Computed values

compound  symmetry  functional  result
Fr₂MnV₂O₆Br₂  No. 35  r2SCAN+U  electron occupation of the 4p subshell per bromine atom 5.7; centre of gravity of the occupied Br 4p states with respect to the top of the valence band -1.11 eV
HfZrRhCu  No. 216  DFT-r2SCAN  electron occupation of the 3d subshell per copper atom 9.6; centre of gravity of the occupied Cu 3d states with respect to the Fermi energy -3.55 eV
Ca₂Pt₃Si₅  No. 72  DFT-r2SCAN  electron occupation of the 5d subshell per platinum atom 9.0; centre of gravity of the occupied Pt 5d states with respect to the Fermi energy -4.56 eV; electron occupation of the 3p subshell per silicon atom 3.0; centre of gravity of the occupied Si 3p states with respect to the Fermi energy -4.08 eV
V₁₃Fe₂  No. 2  DFT-r2SCAN  electron occupation of the 3d subshell per vanadium atom 4.0; centre of gravity of the occupied V 3d states with respect to the Fermi energy -1.53 eV; electron occupation of the 3d subshell per iron atom 6.9; centre of gravity of the occupied Fe 3d states with respect to the Fermi energy -2.20 eV
GdInCl6  C2  r2SCAN+rVV10  electron occupation of the 5d subshell per gadolinium atom 1.6; electron occupation of the 4f subshell per gadolinium atom 7.1; centre of gravity of the occupied Gd 4f states with respect to the top of the valence band -3.05 eV; electron occupation of the 5s subshell per indium atom 0.8; centre of gravity of the occupied In 5s states with respect to the top of the valence band -5.80 eV; electron occupation of the 5p subshell per indium atom 1.4
BaPt₂Sb₂  No. 129  DFT-r2SCAN  electron occupation of the 5p subshell per antimony atom 3.6; centre of gravity of the occupied Sb 5p states with respect to the Fermi energy -3.69 eV
Ti₂MoGe  No. 123  DFT-r2SCAN  electron occupation of the 3d subshell per titanium atom 2.9; centre of gravity of the occupied Ti 3d states with respect to the Fermi energy -1.97 eV; electron occupation of the 4d subshell per molybdenum atom 5.5; centre of gravity of the occupied Mo 4d states with respect to the Fermi energy -2.11 eV; electron occupation of the 4s subshell per germanium atom 1.3; centre of gravity of the occupied Ge 4s states with respect to the Fermi energy -9.69 eV
GaTaSe2  P-6m2  DFT-r2SCAN  electron occupation of the 4s subshell per gallium atom 1.6; centre of gravity of the occupied Ga 4s states with respect to the Fermi energy -4.86 eV; electron occupation of the 4p subshell per gallium atom 1.4; electron occupation of the 5d subshell per tantalum atom 4.0; centre of gravity of the occupied Ta 5d states with respect to the Fermi energy -2.82 eV; electron occupation of the 4p subshell per selenium atom 4.3
Hf₅Sn₃S  No. 193  DFT-r2SCAN  electron occupation of the 3p subshell per sulfur atom 4.5; centre of gravity of the occupied S 3p states with respect to the Fermi energy -6.06 eV
MoNi₃Pt₃  No. 176  DFT-r2SCAN  electron occupation of the 4d subshell per molybdenum atom 5.2; centre of gravity of the occupied Mo 4d states with respect to the Fermi energy -3.52 eV; electron occupation of the 3d subshell per nickel atom 8.8; centre of gravity of the occupied Ni 3d states with respect to the Fermi energy -1.87 eV; electron occupation of the 5d subshell per platinum atom 8.9; centre of gravity of the occupied Pt 5d states with respect to the Fermi energy -4.01 eV
K2HgZn3F12  C2/m  DFT-r2SCAN  electron occupation of the 2p subshell per fluorine atom 5.7; centre of gravity of the occupied F 2p states with respect to the Fermi energy -2.60 eV
ThCu₃Al₂  No. 65  DFT-r2SCAN  electron occupation of the 3p subshell per aluminum atom 2.5; centre of gravity of the occupied Al 3p states with respect to the Fermi energy -3.19 eV